Calculated properties

| compound | space group | system | theory | remark | binding energy of the complex (positive if association is favoured) [eV] |
|---|---|---|---|---|---|
| Cu | Fm-3m, #225 | Ta-P pair (Ta on Cu's site and P on Cu's site), 108-site supercell, pair separation 2.52 Å, lattice-site separation 2.53 Å, 4 common host neighbors | RPBE on rescaled r2SCAN geometries | the same calculation in r2SCAN missed its lab check on indium's pairs in Cu and Ag | 0.356 |